Compound & Space group & Case & Theory & Remark & Result \\
\hline
Ga4 In1 P5 & Imm2 & uniaxially strained by +3% along [100] & SevenNet-0 (machine-learned potential) & - & strain energy 4.742 meV/atom; σ (uniaxial, tension positive) 2.357 GPa \\
O9 Pb3 Ti2 Zr1 & Pmm2 & -2% (100) biaxial strain & PET-MAD-S 1.6 (machine-learned potential) & - & strain energy 6.470 meV/atom; avg. in-plane stress (+ = tension) -4.075 GPa \\
Mo1 Si6 W2 & C222 & +1% (001) biaxial strain & PET-OMAD-S (machine-learned potential) & - & strain energy 3.014 meV/atom; avg. in-plane stress (+ = tension) 3.563 GPa \\
K1 S2 Y1 & R$\bar{3}$m & uniaxially strained by +1% along [11$\bar{2}$0] & PET-OMat-S (machine-learned potential) & - & strain energy 0.627 meV/atom; σ (uniaxial, tension positive) 0.761 GPa \\
Mo1 Ta1 Te4 & P$\bar{6}$m2 & biaxially strained by +2.4% in the (0001) plane, cell otherwise fixed & rev-vdW-DF2 & doubtful & strain energy 12.87 meV/atom \\
α-germanium(II) telluride & - & -1.6% (10$\bar{1}$0) biaxial strain & PBEsol & - & strain energy 1.910 meV/atom; avg. in-plane stress (+ = tension) -0.803 GPa \\
zirconium(IV) selenide & P$\bar{3}$m1 & uniaxially strained by -4.5% along [11$\bar{2}$0] & PBE+D3(BJ) & - & strain energy 16.80 meV/atom; σ (uniaxial, tension positive) -4.834 GPa \\
Al2 B3 N5 & Cm & -4.5% (001) biaxial strain & PBE & - & strain energy 66.33 meV/atom; avg. in-plane stress (+ = tension) -27.66 GPa \\